Simulation summary

ordered InGa₀.₅Al₀.₅O₃ in P6̄m2; PBEsol+D3(BJ)-ATM; hole effective mass mh* harmonically averaged over directions 1.823 m0; GH 84.17 GPa; VRH Young's modulus 221.2 GPa; elastic tensor component C11 295.7 GPa; elastic tensor component C12 160.4 GPa
ordered MoS₀.₂₅Se₁.₇₅ in P3m1, (0001)-plane biaxial strain: +2%, cell clamped out of plane; GFN1-xTB (tight binding); hole effective mass mh* harmonically averaged over directions 2.072 m0
MnNaF₃ in Pm3̄m; DFT (PBEsol) (remark: doubtful); hole effective mass mh* harmonically averaged over directions 2.627 m0
Lu2S3 in R-3c, +2% uniaxial strain along [11-20]; rSCAN; hole effective mass mh* harmonically averaged over directions 0.523 m0
BaBiO2Cl in Cmcm, +2% biaxial strain in the (001) plane, other dimensions held; DFT (LDA); hole effective mass mh* harmonically averaged over directions 2.679 m0; energy difference ΔE with respect to the unstrained lattice 5.246 meV atom⁻¹; mean in-plane stress (negative in compression) 1.942 GPa
ordered MoSe₁.₇₅Te₀.₂₅ in Pm, (001)-plane biaxial strain: +4.5%, cell clamped out of plane; PBE+D3(BJ); hole effective mass mh* harmonically averaged over directions 0.809 m0; energy difference ΔE with respect to the unstrained lattice 49.17 meV atom⁻¹; mean in-plane stress (negative in compression) 8.123 GPa
ZrGeO4 in I41/a, +0.75% uniaxial strain along [001]; GLLB-SC (remark: doubtful); hole effective mass mh* harmonically averaged over directions 1.706 m0
ordered W₀.₅Mo₀.₅SSe in P3m1, ε_[112̄0] = +1%, uniaxial; GFN1-xTB (tight binding); hole effective mass mh* harmonically averaged over directions 0.647 m0; energy difference ΔE with respect to the unstrained lattice 0.879 meV atom⁻¹; σ (uniaxial, tension positive) 1.537 GPa
ordered W₀.₂₅Mo₀.₇₅S₀.₂₅Se₁.₇₅, two-dimensional crystal, -2% in-plane biaxial strain; GFN1-xTB (tight binding); hole effective mass mh* harmonically averaged over directions 1.099 m0; energy difference ΔE with respect to the unstrained lattice 8.459 meV atom⁻¹; avg. in-plane σ2D (tension > 0) -2.200 N/m
ordered Sn₀.₅Ge₀.₅Si₂N₄ in Pm; GFN1-xTB (tight binding); hole effective mass mh* harmonically averaged over directions 2.431 m0; GH 65.72 GPa; VRH Young's modulus 170.9 GPa; Poisson's ratio (Voigt–Reuss–Hill average) 0.300; empirical Vickers hardness estimate 9.924 GPa
defect chalcopyrite Ga₂CdSe₄ in I4̄, (110)-plane biaxial strain: +2%, cell clamped out of plane; GLLB-SC; hole effective mass mh* harmonically averaged over directions 0.431 m0
TiHf₂SiO₈ in I4̄m2, applied [110]–[001] shear of +1.2%; LAK; hole effective mass mh* harmonically averaged over directions 4.638 m0; energy difference ΔE with respect to the unstrained lattice 0.423 meV atom⁻¹; shear stress component 0.786 GPa
ordered Rb₀.₅Li₀.₅Te₀.₂₅Se₀.₇₅ in P3m1, external pressure of 0.5 GPa; DFT (PBE); hole effective mass mh* harmonically averaged over directions 1.199 m0
TlF in Fm3̄m; r2SCAN+rVV10; hole effective mass mh* harmonically averaged over directions 0.469 m0
LaYSc2O6 in Cm, +0.75% uniaxial strain along [100]; DFT (PBEsol) (remark: doubtful); hole effective mass mh* harmonically averaged over directions 1.764 m0
K2Li8TaNbO10 in P1, +1.6% biaxial strain in the (010) plane, other dimensions held; optB88-vdW (remark: doubtful); hole effective mass mh* harmonically averaged over directions 2.393 m0
polar orthorhombic ZrO₂, (001) in-plane biaxial strain of +2%; DFT (PBEsol); hole effective mass mh* harmonically averaged over directions 1.914 m0; energy difference ΔE with respect to the unstrained lattice 11.65 meV atom⁻¹; mean in-plane stress (negative in compression) 7.983 GPa
ordered Cd₀.₂₅Zn₀.₇₅S₀.₆₂₅Se₀.₃₇₅ in P3m1, (112̄0) in-plane biaxial strain of +0.5%; DFT (PBEsol); hole effective mass mh* harmonically averaged over directions 0.365 m0; energy difference ΔE with respect to the unstrained lattice 0.299 meV atom⁻¹; mean in-plane stress (negative in compression) 0.581 GPa
Ti₃SrBa₂O₉ in Cm, (001) in-plane biaxial strain of +1%; DFT (PBE) (remark: doubtful); hole effective mass mh* harmonically averaged over directions 1.614 m0
ordered WSe₁.₂₅Te₀.₇₅ in P3m1, (0001) in-plane biaxial strain of -1.2%; PBE+D3(BJ); hole effective mass mh* harmonically averaged over directions 1.301 m0; energy difference ΔE with respect to the unstrained lattice 4.144 meV atom⁻¹; mean in-plane stress (negative in compression) -2.575 GPa
TiO₂ in P4₂/nmc, using the HfO₂ cell parameters; DFT (r2SCAN) (remark: doubtful); hole effective mass mh* harmonically averaged over directions 1.236 m0; vs lab value: unstrained TiO2 (anatase, I41/amd): hole mass = 0.8 m_e (298 K)
Ba₂NF in P3̄m1, (0001)-plane biaxial strain: +4.5%, cell clamped out of plane; GLLB-SC (remark: doubtful); hole effective mass mh* harmonically averaged over directions 4.550 m0
Ca₂PBr in P6̄m2; DFT (r2SCAN); hole effective mass mh* harmonically averaged over directions 0.974 m0
Ca2SbH in P-6m2, at 6 GPa; DFT (PBEsol); hole effective mass mh* harmonically averaged over directions 0.939 m0
ScLaZnO₄ in I4mm; DFT (r2SCAN); hole effective mass mh* harmonically averaged over directions 0.718 m0
ordered Mg₀.₂₅Cd₀.₂₅Zn₀.₅O in Pm; vdW-DF-C09; hole effective mass mh* harmonically averaged over directions 0.519 m0
B2Te5 in I4/m; DFT (PBEsol); hole effective mass mh* harmonically averaged over directions 0.294 m0
TaBiSr₂O₆ in Pmm2, using the Ba₂BiTaO₆ cell parameters; revPBE (remark: doubtful); hole effective mass mh* harmonically averaged over directions 1.136 m0
Ta₂O₅ in Cmmm, ε_[100] = -1.5%, uniaxial; DFT (PBE); hole effective mass mh* harmonically averaged over directions 2.232 m0; energy difference ΔE with respect to the unstrained lattice 2.597 meV atom⁻¹; σ (uniaxial, tension positive) -3.733 GPa
MgSnO₂ in P4mm; DFT (LDA); hole effective mass mh* harmonically averaged over directions 1.598 m0
Au2CdSiS4 in I-42m, at 4 GPa; DFT (r2SCAN); hole effective mass mh* harmonically averaged over directions 0.312 m0
TiSi₃O₈ in P3m1, using the GeSi₃O₈ cell parameters; DFT (PBE); hole effective mass mh* harmonically averaged over directions 1.498 m0